optB88-vdW//rev-vdW-DF2 run on dissociation of adsorbed SiH2I into SiHI* and H* on Si-terminated CoSi2(111) (remark: the same calculation in rev-vdW-DF2 missed its lab check) finished: activation energy from the adsorbed reactant = 0.28 eV
r²SCAN ΔSCF run on non-crystalline In–Ga–Zn oxide with [In]:[Ga]:[Zn] = 2:1:2, metal atom (of those within 4 Å) whose 1s level changes most at interstitial H (charge +1) (remark: not checked against measurements; a learned potential made the glass; some sites aren't minima in HSE06; some sites include a lasting rearrangement of the glass) finished: 1σ of the Zn 2p CLS (N = 7 sites with Zn as that atom) = 0.22 eV
rev-vdW-DF2 run on Rh(acac)(CO)2 adsorbed on Rh(111) precovered with 10.2 H per nm², 1.57 nm² cell, acac: acetylacetonate finished: shortest rhodium-rhodium bond from adsorbate to surface = 2.53 Å, d(C_ads–Rh_surf), shortest = 1.95 Å, largest C-C bond length inside the adsorbate = 1.50 Å, r_max(Rh–O), adsorbate-internal bonds = 2.12 Å, r_max(C–O), adsorbate-internal bonds = 1.27 Å, r_max(Rh–C), adsorbate-internal bonds = 2.05 Å
PBEsol run on polar orthorhombic (Pca21) ZrO2 with Zn on 3.12% of the cation sites and compensating vacancies on 1.56% of the O sites, (111) film at 0% biaxial strain, one quasi-random Zr31ZnO63 cell, single domain, axis 1 the long one and 3 along the polarization as counted from fluorite (remark: not checked against measurements) finished: stiffness tensor element c11 = 337 GPa, stiffness tensor element c22 = 357 GPa, stiffness tensor element c33 = 357 GPa, stiffness tensor element c23 = 122 GPa, stiffness tensor element c13 = 106 GPa, stiffness tensor element c12 = 132 GPa